First-principles data

We ran transition-state theory on rev-vdW-DF2//r2SCAN+rVV10 on (1-ethyl-1,4-cyclohexadiene)(ethylbenzene)ruthenium adsorbed on (101) face of α-cristobalite (SiO2) bearing 4.9 silicon–hydrogen bonds per square nanometer (cell footprint 1.63 nm²) (remark: not checked against measurements) and found that its molecular desorption activation energy from the local Arrhenius slope at 250 °C is 0.49 eV, its log10 of the molecular desorption rate constant in s⁻¹ at 150 °C is 11.9 and its log10 of the molecular desorption rate constant in s⁻¹ at 250 °C is 13.0.
We ran optB88-vdW//r2SCAN+rVV10 on the reaction MoO2Cl2 → MoO2Cl* + Cl* at a full inhibitor layer of (dimethylamino)trimethylsilane (bound by SiMe3(NMe2) → SiC5H14N* + H*; 2.7 per nm²) on adsorbate-free (111) surface of CoSi2 whose outermost trilayer is Si-Co-Si (cell footprint 1.10 nm²) (remark: not checked against measurements; the inhibitors move aside, over an unknown barrier) and found that its reaction energy to the adsorbed products, relative to the separated reactants is -1.43 eV.